Relaxed structures from a DFT study of SiH3N(CH3)2 adsorbed on Si-terminated TaSi2(10-12) precovered with 17.7 Ta per nm²

They can include metastable forms and reference structures, such as a clean host or a free molecule. Learned potentials proposed many of the starting structures, and made any amorphous part.

A slab (C2H9NSi61Ta54), relaxed in rev-vdW-DF2 with the first 45 atoms held:
127
Lattice="14.3049 0 0 -4.6427 10.6756 0 0 0 27.5" pbc="T T F"
Si 10.787 1.638 6
Si 6.519 2.264 6.038
Si -0.298 5.197 6
Si 9.74 5.822 6.038
Si 2.923 8.755 6
Si -1.344 9.381 6.038
Si 13.721 0.529 6.488
Si 2.636 4.087 6.488
Si 5.857 7.646 6.488
Ta 8.317 0.564 6.88
Si 4.068 1.101 6.86
Ta 11.538 4.123 6.88
Si 7.289 4.66 6.86
Ta 0.454 7.681 6.88
Si 10.509 8.218 6.86
Ta 0.257 3.004 7.31
Ta 3.478 6.563 7.31
Ta 6.698 10.121 7.31
Ta 1.67 0.107 7.74
Ta 4.891 3.665 7.74
Ta 8.112 7.224 7.74
Si 9.069 3.049 7.759
Si -2.015 6.607 7.759
Si 1.205 10.166 7.759
Si 12.182 1.921 8.132
Si 1.098 5.48 8.132
Si 4.319 9.038 8.132
Si 6.761 2.045 8.581
Si 2.493 2.671 8.62
Si 9.981 5.604 8.581
Si 5.714 6.229 8.62
Si -1.103 9.162 8.581
Si 8.935 9.788 8.62
Si 9.695 0.936 9.069
Si -1.389 4.494 9.069
Si 1.831 8.053 9.069
Si 0.042 1.508 9.442
Si 3.263 5.067 9.442
Si 6.483 8.625 9.442
Ta 4.291 0.971 9.461
Ta 7.512 4.53 9.461
Ta 10.733 8.088 9.461
Ta 10.536 3.411 9.891
Ta -0.548 6.97 9.891
Ta 2.672 10.528 9.891
Ta 11.951 0.49 10.341
Ta 0.863 4.047 10.348
Si 8.255 6.994 10.345
Ta 4.092 7.614 10.326
Si 5.043 3.445 10.362
Si -2.836 10.563 10.356
Si 8.138 2.334 10.731
Si 11.365 5.889 10.698
Si 0.305 9.453 10.698
Si 2.733 2.432 11.208
Si 12.798 3.001 11.193
Si 5.952 5.988 11.19
Si 1.711 6.601 11.151
Si 9.191 9.56 11.196
Si 4.923 10.147 11.174
Si -2.181 8.402 11.628
Si 5.689 1.298 11.655
Si 8.875 4.835 11.656
Si 10.284 1.925 12.021
Si -0.815 5.504 12.013
Si 2.445 9.033 11.993
Ta 3.483 4.926 12.064
Ta 6.729 8.473 12.064
Ta 0.31 1.363 12.157
Ta 3.357 0.196 12.41
Ta 9.763 7.313 12.428
Ta 6.518 3.77 12.474
Ta 7.963 0.82 12.818
Ta 11.154 4.412 12.78
Ta 0.109 7.949 12.768
Si 12.047 0.263 12.979
Si 1.033 3.941 12.956
Si 4.198 7.351 12.971
Si 6.895 6.286 13.512
Si 3.6 2.767 13.575
Si -4.244 9.757 13.557
Si 12.814 2.825 13.758
Si 1.936 6.546 13.794
Si 5.114 10 13.812
Ta 5.644 1.4 14.319
Ta 8.872 4.863 14.324
Ta -2.147 8.399 14.268
Ta -0.665 5.474 14.536
Ta 2.596 9.063 14.527
Ta 10.436 1.882 14.566
Si 10.932 6.276 14.611
Si -0.067 9.82 14.561
Si 7.834 2.624 14.674
Ta 2.153 0.629 14.842
Ta 5.109 4.665 14.831
Ta 8.447 7.961 14.887
Ta 13.34 0.686 15.133
Ta 5.506 7.863 15.114
Ta 2.357 4.561 15.183
Ta 0.488 2.852 15.271
Ta 11.585 4.109 15.882
Ta 0.5 7.671 15.918
Ta 6.573 10.082 15.995
Ta 8.468 0.44 16.093
Ta 3.362 6.772 16.087
Ta 3.856 2.255 16.249
Ta 7.138 5.736 16.274
Ta -3.918 9.215 16.268
Ta -2.018 6.909 16.716
Ta 1.245 10.469 16.694
Ta 6.405 2.743 16.843
Ta 9.151 3.303 16.883
Ta 9.681 6.116 16.906
Ta -1.356 9.695 16.899
H 5.169 10.504 17.311
Si 7.981 1.29 18.488
H 11.014 1.323 18.48
H 6.789 2.372 18.72
N 9.348 2.558 18.967
C 10.652 1.944 19.309
H 11.394 2.737 19.497
H 7.833 0.616 19.833
H 7.992 3.939 19.854
C 8.945 3.448 20.081
H 10.556 1.318 20.216
H 9.716 4.223 20.228
H 8.843 2.865 21.015

A slab (C2H9NSi61Ta54), relaxed in rev-vdW-DF2 with the first 45 atoms held:
127
Lattice="14.3049 0 0 -4.6427 10.6756 0 0 0 27.5" pbc="T T F"
Si 10.787 1.638 6
Si 6.519 2.264 6.038
Si -0.298 5.197 6
Si 9.74 5.822 6.038
Si 2.923 8.755 6
Si -1.344 9.381 6.038
Si 13.721 0.529 6.488
Si 2.636 4.087 6.488
Si 5.857 7.646 6.488
Ta 8.317 0.564 6.88
Si 4.068 1.101 6.86
Ta 11.538 4.123 6.88
Si 7.289 4.66 6.86
Ta 0.454 7.681 6.88
Si 10.509 8.218 6.86
Ta 0.257 3.004 7.31
Ta 3.478 6.563 7.31
Ta 6.698 10.121 7.31
Ta 1.67 0.107 7.74
Ta 4.891 3.665 7.74
Ta 8.112 7.224 7.74
Si 9.069 3.049 7.759
Si -2.015 6.607 7.759
Si 1.205 10.166 7.759
Si 12.182 1.921 8.132
Si 1.098 5.48 8.132
Si 4.319 9.038 8.132
Si 6.761 2.045 8.581
Si 2.493 2.671 8.62
Si 9.981 5.604 8.581
Si 5.714 6.229 8.62
Si -1.103 9.162 8.581
Si 8.935 9.788 8.62
Si 9.695 0.936 9.069
Si -1.389 4.494 9.069
Si 1.831 8.053 9.069
Si 0.042 1.508 9.442
Si 3.263 5.067 9.442
Si 6.483 8.625 9.442
Ta 4.291 0.971 9.461
Ta 7.512 4.53 9.461
Ta 10.733 8.088 9.461
Ta 10.536 3.411 9.891
Ta -0.548 6.97 9.891
Ta 2.672 10.528 9.891
Ta 0.856 4.047 10.337
Si 8.251 7.007 10.346
Ta 4.091 7.623 10.332
Ta 11.947 0.49 10.353
Si 5.029 3.442 10.377
Si -2.837 10.562 10.359
Si 8.154 2.324 10.72
Si 11.376 5.884 10.686
Si 0.308 9.451 10.685
Si 1.723 6.597 11.15
Si 2.726 2.436 11.21
Si 12.799 2.995 11.214
Si 5.935 5.981 11.179
Si 9.187 9.555 11.186
Si 4.908 10.172 11.21
Si 5.685 1.31 11.644
Si 8.927 4.849 11.597
Si -2.17 8.39 11.608
Si -0.814 5.531 12.023
Si 2.44 9.059 12.006
Si 10.287 1.952 12.06
Ta 3.47 4.899 12.115
Ta 6.692 8.466 12.064
Ta 0.313 1.362 12.178
Ta 3.371 0.176 12.413
Ta 6.593 3.784 12.426
Ta 9.775 7.311 12.415
Ta 0.116 7.949 12.748
Ta 11.202 4.446 12.809
Ta 7.943 0.887 12.865
Si 1.015 4.007 12.943
Si 11.992 0.26 12.994
Si 4.195 7.379 12.963
Si 6.841 6.246 13.479
Si 10.057 9.703 13.517
Si 3.195 2.661 13.701
Si 1.947 6.563 13.788
Si 12.773 2.795 13.859
Si 5.067 9.984 13.901
Ta 8.911 4.835 14.194
Ta -2.125 8.304 14.233
Ta 5.462 1.399 14.279
Ta 2.567 9.1 14.54
Ta 10.386 1.84 14.631
Ta -0.707 5.42 14.554
Si -0.097 9.761 14.578
Si 7.518 2.834 14.677
Ta 4.933 4.414 14.724
Si 10.812 6.321 14.731
Ta 8.403 7.93 14.816
Ta 2.13 0.444 14.876
Ta 13.36 0.601 15.117
Ta 5.519 7.779 15.147
Ta 0.608 2.757 15.157
Ta 2.25 4.671 15.327
Ta 8.206 0.673 15.914
Ta 11.482 4.122 15.918
Ta 0.49 7.607 15.922
Ta 6.976 5.473 16.125
Ta 3.263 6.92 16.146
Ta 6.699 9.927 16.057
Ta -3.918 9.055 16.22
Ta 3.7 2.176 16.301
Ta 8.983 3.442 16.698
Ta 1.106 10.551 16.695
Ta -2.035 6.793 16.752
Ta 6.235 2.67 16.913
Ta 9.439 6.295 17.005
Ta -1.38 9.505 16.966
Si 6.72 7.566 17.76
H 6.942 9.246 17.823
H 6.611 5.779 17.916
H 9.078 9.337 18.449
N 8.405 7.329 18.724
H 5.8 7.633 18.959
C 8.971 8.588 19.255
H 7.807 5.454 19.563
H 9.956 8.407 19.71
C 8.229 6.413 19.886
H 8.297 9.027 20.015
H 9.204 6.231 20.365
H 7.549 6.865 20.63

A slab (Si60Ta54), relaxed in rev-vdW-DF2 with the first 45 atoms held:
114
Lattice="14.3049 0 0 -4.6427 10.6756 0 0 0 27.5" pbc="T T F"
Si 10.787 1.638 6
Si 6.519 2.264 6.038
Si -0.298 5.197 6
Si 9.74 5.822 6.038
Si 2.923 8.755 6
Si -1.344 9.381 6.038
Si 13.721 0.529 6.488
Si 2.636 4.087 6.488
Si 5.857 7.646 6.488
Ta 8.317 0.564 6.88
Si 4.068 1.101 6.86
Ta 11.538 4.123 6.88
Si 7.289 4.66 6.86
Ta 0.454 7.681 6.88
Si 10.509 8.218 6.86
Ta 0.257 3.004 7.31
Ta 3.478 6.563 7.31
Ta 6.698 10.121 7.31
Ta 1.67 0.107 7.74
Ta 4.891 3.665 7.74
Ta 8.112 7.224 7.74
Si 9.069 3.049 7.759
Si -2.015 6.607 7.759
Si 1.205 10.166 7.759
Si 12.182 1.921 8.132
Si 1.098 5.48 8.132
Si 4.319 9.038 8.132
Si 6.761 2.045 8.581
Si 2.493 2.671 8.62
Si 9.981 5.604 8.581
Si 5.714 6.229 8.62
Si -1.103 9.162 8.581
Si 8.935 9.788 8.62
Si 9.695 0.936 9.069
Si -1.389 4.494 9.069
Si 1.831 8.053 9.069
Si 0.042 1.508 9.442
Si 3.263 5.067 9.442
Si 6.483 8.625 9.442
Ta 4.291 0.971 9.461
Ta 7.512 4.53 9.461
Ta 10.733 8.088 9.461
Ta 10.536 3.411 9.891
Ta -0.548 6.97 9.891
Ta 2.672 10.528 9.891
Ta 4.081 7.614 10.282
Ta 11.953 0.489 10.35
Si 5.021 3.439 10.362
Ta 0.867 4.044 10.357
Si 8.274 7.002 10.367
Si -2.834 10.564 10.358
Si 8.162 2.327 10.717
Si 11.355 5.882 10.723
Si 0.283 9.449 10.687
Si 1.73 6.569 11.143
Si 2.745 2.451 11.239
Si 12.797 2.994 11.232
Si 5.953 5.986 11.165
Si 9.183 9.552 11.198
Si 4.923 10.175 11.174
Si 5.665 1.296 11.646
Si -2.163 8.388 11.602
Si 8.905 4.857 11.656
Si 10.299 1.911 12.037
Si -0.817 5.512 12.028
Ta 6.697 8.455 12.033
Si 2.42 9.064 11.953
Ta 3.517 4.922 12.143
Ta 0.34 1.38 12.179
Ta 3.342 0.172 12.439
Ta 6.562 3.756 12.407
Ta 9.769 7.328 12.496
Ta 7.939 0.824 12.802
Ta 11.177 4.402 12.834
Si 4.197 7.518 12.805
Ta 0.155 7.933 12.758
Si 12.018 0.151 13.035
Si 1.07 4.022 12.984
Si 6.714 6.226 13.52
Si -4.173 9.764 13.491
Si 3.291 2.706 13.754
Si 12.827 2.775 13.852
Si 2.062 6.63 13.869
Si 5.105 9.985 13.856
Ta -2.089 8.262 14.192
Ta 5.525 1.352 14.277
Ta 8.775 4.913 14.342
Ta 2.514 9.193 14.487
Ta 10.398 1.807 14.6
Si 7.666 2.697 14.594
Ta -0.704 5.383 14.56
Si -0.128 9.754 14.604
Si 10.885 6.242 14.674
Ta 8.009 8.234 14.749
Ta 5.234 4.291 14.829
Ta 2.158 0.478 14.95
Ta 5.229 7.765 15.097
Ta 13.344 0.591 15.153
Ta 0.674 2.821 15.205
Ta 2.485 4.731 15.338
Ta 11.496 4.039 15.893
Ta 0.469 7.56 15.909
Ta 8.218 0.571 15.961
Ta 10.313 8.85 16.018
Ta 6.446 10.045 16.145
Ta 3.795 2.222 16.343
Ta 7.008 5.798 16.267
Ta 3.016 7.348 16.465
Ta 9.009 3.309 16.726
Ta 1.07 10.533 16.718
Ta -2.034 6.684 16.761
Ta 6.354 2.659 16.894
Ta 9.559 6.095 16.876
Ta -1.534 9.417 16.92
